Calculations on Au<sub>Pd</sub> (site 2 of 2) in Ca1 In6 Pd6 (space group No. 71) (x_Au = 8.33%) with DFT (PBEsol) yield a density of states within about 0.4 eV of the Fermi level of 0.463 states/eV per atom.
With HSE06 hybrid DFT, we obtain for Ge<sub>Si</sub> (next to 1 Mo, 5 Si and 4 W) in Hf1 Mo1 Si8 W2 (space group No. 69) (substituted fraction x = 1/16) a density of states within about 0.4 eV of the Fermi level of 0.229 states/eV per atom.
Calculations on neutral V<sub>Te</sub> in Pt1 Se2 Te2 Zr1 (space group No. 164) (simulation box of 24 atoms) with rev-vdW-DF2 yield a density of states within about 0.4 eV of the Fermi level of 0.380 states/eV per atom.
With r²SCAN+SOC, we obtain for a neutral N vacancy in BaPdN (space group P42/mmc) (24-atom cell) a density of states within about 0.4 eV of the Fermi level of 0.520 states/eV per atom.